Calculated properties

crystal; symmetry; system; functional; remark; result
TlHCl2; P21/m; -; r2SCAN+rVV10; doubtful: it relaxed to a cell whose proportions differ from the given one's by over 8%; "reciprocal of the direction-averaged inverse hole effective mass 0.929 m0; shear modulus (VRH average) 4.24 GPa; VRH Young's modulus 11.46 GPa; Hill-averaged Poisson ratio 0.351"
monoclinic KLiCdSe2; C2/m, no. 12; -; r2SCAN+rVV10; -; reciprocal of the direction-averaged inverse hole effective mass 0.639 m0
andalusite (Al2SiO5); -; -; DFT-r2SCAN; -; "reciprocal of the direction-averaged inverse hole effective mass 3.190 m0; optical transition energy (median) 14.00 eV"
monoclinic Bi2Si2O7; C2/m, no. 12; +1% biaxial strain in the (001) plane; DFT-r2SCAN; -; "reciprocal of the direction-averaged inverse hole effective mass 0.922 m0; E_strain 1.197 meV per atom; average in-plane stress (tensile positive) 1.557 GPa"
monoclinic ZnAl2SnN4; Pm, no. 6; -; DFT-PBEsol; -; "reciprocal of the direction-averaged inverse hole effective mass 0.494 m0; shear modulus (VRH average) 86.15 GPa; VRH Young's modulus 221.3 GPa; Hill-averaged Poisson ratio 0.285; longitudinal sound velocity vl (polycrystalline) 7.472 km/s"
tetragonal Cs2AlH5; P4/mmm, no. 123; -; r2SCAN+SOC; -; reciprocal of the direction-averaged inverse hole effective mass 1.048 m0
tetragonal Al2GeSe; I-42d, no. 122; -0.8% biaxial strain in the (001) plane; DFT-r2SCAN; -; "reciprocal of the direction-averaged inverse hole effective mass 0.501 m0; E_strain 1.027 meV per atom; average in-plane stress (tensile positive) -0.836 GPa"
CsRbSb2O5; P1; on the lattice of CsRbBi2O5; MS-PBEl; doubtful; reciprocal of the direction-averaged inverse hole effective mass 3.385 m0
triclinic C12H12F4CuN2; P-1, no. 2; -; rVV10; doubtful; reciprocal of the direction-averaged inverse hole effective mass 5.466 m0
monoclinic Sr2AuAsO6; C2/m, no. 12; +1.5% biaxial strain in the (010) plane, other dimensions held; DFT-r2SCAN; -; "reciprocal of the direction-averaged inverse hole effective mass 3.128 m0; average in-plane stress (tensile positive) 4.126 GPa"
orthorhombic Sc2S2Te; Immm, no. 71; +3% biaxial strain in the (001) plane; DFT-PBEsol; -; "reciprocal of the direction-averaged inverse hole effective mass 0.274 m0; E_strain 16.70 meV per atom; average in-plane stress (tensile positive) 3.685 GPa"
trigonal CdGeTeO6; P312, no. 149; -; r2SCAN-L; doubtful; reciprocal of the direction-averaged inverse hole effective mass 1.381 m0
InGa4P2As3; Imm2; -; DFT-r2SCAN; -; reciprocal of the direction-averaged inverse hole effective mass 0.327 m0
orthorhombic AgGaO2; Pna21, no. 33; -; DFT-r2SCAN; doubtful; reciprocal of the direction-averaged inverse hole effective mass 5.316 m0
monoclinic Sr2CaB2Se6; C2/m, no. 12; on the lattice of Ba2CaB2Se6; DFT-PBEsol; -; reciprocal of the direction-averaged inverse hole effective mass 0.552 m0
trigonal Ba2NiPtO6; P3m1, no. 156; -; DFT-PBEsol; doubtful; reciprocal of the direction-averaged inverse hole effective mass 2.477 m0
orthorhombic Sc2S2Se; Immm, no. 71; +4.5% shear strain between [001] and [100]; SCAN+rVV10; doubtful; reciprocal of the direction-averaged inverse hole effective mass 0.359 m0
La3Ga5SnO14; P321; -1% biaxial strain in the (0001) plane; DFT-r2SCAN; -; "reciprocal of the direction-averaged inverse hole effective mass 3.164 m0; E_strain 2.086 meV per atom; average in-plane stress (tensile positive) -2.164 GPa"
trigonal Sn2TiSSe5; P3m1, no. 156; -; revTPSS; -; reciprocal of the direction-averaged inverse hole effective mass 0.905 m0
tetragonal GdAgS2; I41md, no. 109; -; BEEF-vdW; -; "reciprocal of the direction-averaged inverse hole effective mass 0.594 m0; largest local magnetic moment (spin contribution) 6.721 μB"
InSiTe3; -; two-dimensional crystal, +3% biaxial strain in its plane; TASK; -; reciprocal of the direction-averaged inverse hole effective mass 0.438 m0
triclinic C26H10F2N4S2; P-1, no. 2; at 1 GPa; rVV10; doubtful; reciprocal of the direction-averaged inverse hole effective mass 1.611 m0
YSc2InN4; P2/m; -; DFT-PBEsol; -; "reciprocal of the direction-averaged inverse hole effective mass 0.397 m0; shear modulus (VRH average) 125.2 GPa; VRH Young's modulus 308.1 GPa; Hill-averaged Poisson ratio 0.230; longitudinal sound velocity vl (polycrystalline) 7.785 km/s"
NiAs-type BeSe; -; at 6 GPa; HLE16; -; reciprocal of the direction-averaged inverse hole effective mass 0.420 m0
InTeO3H; P-1; -; MGGAC; -; "reciprocal of the direction-averaged inverse hole effective mass 1.411 m0; optical transition energy (median) 7.495 eV"
trigonal MgMnF6; P312, no. 149; -; AM05; doubtful; reciprocal of the direction-averaged inverse hole effective mass 5.210 m0
C6H3I3; P212121; at 6 GPa; optB86b-vdW; -; reciprocal of the direction-averaged inverse hole effective mass 1.027 m0
monoclinic ZnTa2O6; C2, no. 5; +2.4% biaxial strain in the (001) plane; DFT-PBEsol; -; "reciprocal of the direction-averaged inverse hole effective mass 1.905 m0; E_strain 11.00 meV per atom; average in-plane stress (tensile positive) 6.152 GPa"
tetragonal CsRb2BiO4; I-42m, no. 121; -; DFT-r2SCAN; doubtful; reciprocal of the direction-averaged inverse hole effective mass 4.047 m0
Cd2Al2S2Se3; P-3m1; on the lattice of Mg2Al2S2Se3; rev-vdW-DF2; -; reciprocal of the direction-averaged inverse hole effective mass 0.413 m0
orthorhombic Cd5ZnSTe5; Pmm2, no. 25; -; DFT-r2SCAN; -; "reciprocal of the direction-averaged inverse hole effective mass 0.230 m0; optical transition energy (median) 4.771 eV"
monoclinic Mo3SSe5; Cm, no. 8; +0.75% biaxial strain in the (001) plane; rev-vdW-DF2; -; "reciprocal of the direction-averaged inverse hole effective mass 0.961 m0; E_strain 0.671 meV per atom; average in-plane stress (tensile positive) 0.860 GPa"